DFT results

crystal	space group	case	experiment	functional	result
CuLiB$_{2}$C$_{2}$	P$\bar{3}$m1	-	-	revPBE	computed E$_{g}$^dir 1.046 eV
VTaO$_{4}$ (vanadium tantalum oxide)	I$\bar{4}$m2	nonmagnetic calculation	-	DFT (PBEsol)	cell length a 3.910 angstrom; unit-cell parameter c 8.605 angstrom; theoretical density 7.471 g/cc; mean NN distance 1.958 angstrom
FePtNi intermetallic	P3m1	(0001) biaxial strain, ε = +1%	-	r2SCAN meta-GGA	D(E) averaged from about 0.2 eV below to about 0.2 eV above E$_{F}$ 0.789 states/eV per atom; Fermi-surface average of v$_{F}$ 4.298 10⁵ m/s; degree of spin polarisation around E$_{F}$ -58.98 %; highest spin magnetic moment among all atomic sites 3.075 μ_B
VNa$_{3}$As$_{2}$Cl$_{2}$	Fmm2	-	-	DFT (PBE)	d$_{max}$ from V to its first coordination shell 2.341 angstrom
Ta$_{2}$Si$_{3}$C$_{5}$	I$\bar{4}$m2	-	-	DFT (PBEsol)	D(E) averaged from about 0.2 eV below to about 0.2 eV above E$_{F}$ 0.421 states/eV per atom
B2 HgMn	-	-	band gap 0 eV (metallic, no gap)	revTPSS	computed bandgap energy 0.00 eV
ordered SrZr$_{0.25}$Ti$_{0.75}$O$_{3}$	Pmmm	(010) biaxial strain, ε = +0.5%	-	rigid-ion Morse (force field)	volume per atom 12.8 A^3/atom
ordered Al$_{0.5}$In$_{0.5}$P$_{0.5}$As$_{0.5}$	R3m	(11$\bar{2}$0) biaxial strain, ε = +1.6%	-	GFN1-xTB (tight binding)	volume per atom 24.1 A^3/atom